DFT results

ωB97M-V/SMD//B3LYP-D4 run on second intermediate in the aqueous cleavage of the Si-C bond of SiF3-CH2NH2 (a cluster model of a low-k film, as made or after a plasma) by water, 3 further explicit waters, in pure water, associative path; at this point: adduct finished: Si-C Wiberg bond order (bond to the leaving group) = 0.66, intrinsic atomic orbital (IAO) charge on the Si center = 1.87 e, q_IAO(leaving C) = -0.57 e
ωB97M-V/SMD//B3LYP-D4 run on first transition state in the aqueous cleavage of the Si-C bond of Si(OH)2F-CH2SiH3 (a cluster model of SiC or SiCO) by OH⁻ with N(CH3)4⁺, 3 further explicit waters, etchant at 1 mol/L, its parts already together, associative path; at this point: Si-O forms finished: Si-C Wiberg bond order (bond to the leaving group) = 0.77, intrinsic atomic orbital (IAO) charge on the Si center = 1.84 e, q_IAO(leaving C) = -1.12 e, Si-O WBO (bond being formed) = 0.15
ωB97M-V/SMD//B3LYP-D4 run on the intermediate in the aqueous oxidation of the Si-C bond of Si(OSiH3)2(OH)-CH3 (a cluster model of a low-k organosilicate) by peracetic acid, 3 further explicit waters, etchant at 1 mol/L, multistep oxidation; at this point: adduct finished: Si-C Wiberg bond order (bond to the leaving group) = 0.82, intrinsic atomic orbital (IAO) charge on the Si center = 1.76 e, q_IAO(leaving C) = -0.91 e
ωB97M-V/SMD//B3LYP-D4 run on Si(OH)3–CF3 in aqueous solution, before any attack on the bond shown by the dash finished: Si-C Wiberg bond order (bond to the leaving group) = 0.67, intrinsic atomic orbital (IAO) charge on the Si center = 1.83 e, q_IAO(leaving C) = 0.56 e, HOMO energy = -11.665 eV, LUMO energy (may be a diffuse state) = 0.668 eV
ωB97M-V/SMD//B3LYP-D4 run on aqueous Si(OH)2-CH2 in the ring Si(OH)2CH2(SiH2CH2), before any attack on the bond shown by the dash finished: Si-C Wiberg bond order (bond to the leaving group) = 0.78, intrinsic atomic orbital (IAO) charge on the Si center = 1.72 e, q_IAO(leaving C) = -1.14 e, HOMO energy = -10.122 eV, LUMO energy (may be a diffuse state) = 0.829 eV
ωB97M-V/SMD//B3LYP-D4 run on intermediate in the aqueous cleavage of the Si-C bond of SiF3-C(SiH3)3 (a cluster model of SiC or SiCO) by HF, 3 further explicit waters, etchant at 1 mol/L, associative path; at this point: adduct finished: Si-C Wiberg bond order (bond to the leaving group) = 0.72, intrinsic atomic orbital (IAO) charge on the Si center = 1.95 e, q_IAO(leaving C) = -1.45 e